We ran r2SCAN+rVV10 on a surface O atom (bonded to H, and to Si of the adsorbate; accepting 2 H bonds from O, donating an H bond to O; 1.4 Å above the adsorbate-free surface's top heavy atom) beside reacted SiMe3Cl (split into C3H10OSi (with OH from the slab, with no bond to the surface) and Cl (on Ga)) on (3OH + H2O)/GaN(0001) with one adsorbate on each top-layer Ga (surface coverage 0.95 nm⁻²) (remark: the slab has an unscreened polarization field; the surface is metastable, as it has a lower form; other products may be lower) and found that its r(O-H) is 1.03 Å, its surface–adsorbate O–Si bond length is 1.67 Å, its shortest H-bond length H···A (accepted from O) is 1.54 Å and its H···acceptor distance of the hydrogen bond donated to O is 1.46 Å.

We ran r2SCAN+rVV10 on a surface O atom (bonded to H and 3 Y; 0.5 Å below the adsorbate-free surface's top heavy atom) beside reacted EtSH (split into C2H5S (on Y) and H (on O)) on fluorinated bixbyite Y2O3(111) with a bridging fluorine density of 3.1 × 10¹⁴ cm⁻² (surface coverage 0.52 nm⁻²) (remark: other products may be lower) and found that its r(O-H) is 0.96 Å, its min. O-Y bond distance is 2.38 Å and its maximum O–Y bond length is 2.47 Å.

When a surface O atom (bonded to H and Ge, and to Al of the adsorbate; level with the adsorbate-free surface's top heavy atom) beside the adsorbed product of the step O-H* + AlMe3 → O-AlMe2* + CH4 on OH/H-terminated Ge(100)-(2×1) (one of each per dimer, all OH on the same side of the dimer row) (surface coverage 0.78 nm⁻²) is calculated with r2SCAN+rVV10 (remark: the product may have lower forms), the r(O-H) is 0.97 Å, the r(O-Ge) is 1.89 Å and the surface–adsorbate O–Al bond length is 1.97 Å.

We ran r2SCAN+rVV10 on an O atom (bonded to H and C, and to Ti of the surface; donating an H bond to O) of intact adsorbed acetylacetone (enol) on clean anatase TiO2(101) surface (surface coverage 0.86 nm⁻²) and found that its r(O-H) is 1.01 Å, its r(O-C) is 1.32 Å, its bond length between adsorbate O and surface Ti is 2.64 Å, its H···acceptor distance of the hydrogen bond donated to O is 1.60 Å and its height above the topmost non-hydrogen atom of the adsorbate-free surface is 1.5 Å.